- C1 F1 O3 Rb1 Sr1 in P6̄m2: DFT (r2SCAN) net spin moment 0.00 μ_B/atom
- B1 Sc2 Sn3 Zr3 in P6₃/mcm: a learned potential, Reuss's bound at 300 K, on a structure that the potential relaxed and DFT didn't Reuss bulk modulus at 300 K from a machine-learning interatomic potential 102.8 GPa